Calculated properties

[r²SCAN+rVV10] MgInCl3 [P63/mmc]: formation energy = -1.71 eV/atom
[DFT (r2SCAN)] Pa3Ge [Pm-3m]: formation energy = -0.32 eV/atom
[r²SCAN+rVV10] Cd3TeSe2 [Cc]: formation energy = -0.65 eV/atom
[DFT (r2SCAN)] B6 Fe2 Pr5 [R-3m]: formation energy = -0.32 eV/atom
[r²SCAN+U] Ruddlesden-Popper K3Mn2F7: formation energy = -3.02 eV/atom
[DFT (r2SCAN)] Co1 Ga1 Ge1 [Pnma]: formation energy = -0.07 eV/atom
[DFT (r2SCAN)] K1 O2 Sb1 [C2/c]: formation energy = -1.65 eV/atom
[DFT (r2SCAN)] Ni2InSbO6 [R3]: formation energy = -1.50 eV/atom
[r²SCAN+rVV10] Ag1 Ga1 Mg2 Se4 [I-42m]: formation energy = -0.98 eV/atom
[DFT (r2SCAN)] Ba3SrI8 [Pm]: formation energy = -2.05 eV/atom
[r²SCAN+U] strontium chromate [I41/a]: formation energy = -2.47 eV/atom [measured: SrCrO4 (monoclinic, P21/c): formation enthalpy -1435 kJ/mol]
[DFT (r2SCAN)] Ga5 Mn1 V1 [P4/mbm]: formation energy = -0.18 eV/atom